Computed values

GaZnAgSe<sub>3</sub> (No. 8)
functional: r²SCAN+SOC
remark: doubtful: it includes the strain energy of another functional's geometry
formation energy per atom: -0.62 eV atom⁻¹

Zn<sub>2</sub>AuY<sub>3</sub> (No. 164)
functional: r²SCAN+SOC
formation energy per atom: -0.60 eV atom⁻¹

Cu3Si (Pm-3m)
functional: WC
remark: doubtful: it includes the strain energy of another functional's geometry
formation energy per atom: -0.09 eV atom⁻¹
experimental value: Cu3Si (phase not stated): formation enthalpy -13.6 kJ/mol, or -0.0352 eV/atom

Ni<sub>3</sub>Co<sub>4</sub>Fe (No. 160)
functional: MACE-MPA-0 (machine-learned potential)
formation energy per atom: 0.03 eV atom⁻¹

Ti6Ir7Al16 (Fm-3m)
functional: AM05
remark: doubtful: it includes the strain energy of another functional's geometry
formation energy per atom: -0.74 eV atom⁻¹

Sn<sub>2</sub>FeZr<sub>3</sub>Hf<sub>3</sub> (No. 189)
functional: LDA
remark: doubtful: it includes the strain energy of another functional's geometry
formation energy per atom: -0.39 eV atom⁻¹

CdV<sub>2</sub>Cl<sub>6</sub> (No. 12), freestanding sheet, 1 layer
functional: rVV10
remark: not the ground state
formation energy per atom: -1.26 eV atom⁻¹

In<sub>3</sub>Sc<sub>2</sub> (No. 83)
functional: r²SCAN+SOC
remark: doubtful: it includes the strain energy of another functional's geometry
formation energy per atom: -0.50 eV atom⁻¹

GaInF<sub>6</sub> (No. 148)
functional: LDA
remark: doubtful: it includes the strain energy of another functional's geometry
formation energy per atom: -2.75 eV atom⁻¹

Cs2Ga3 (I4/mmm)
functional: PBEsol
formation energy per atom: -0.17 eV atom⁻¹

Pd<sub>4</sub>Mo<sub>4</sub>W<sub>7</sub>V (No. 107)
functional: PBEsol
formation energy per atom: 0.03 eV atom⁻¹

Ti3Fe5RuSi2Ge (Cm)
functional: PBEsol
formation energy per atom: -0.73 eV atom⁻¹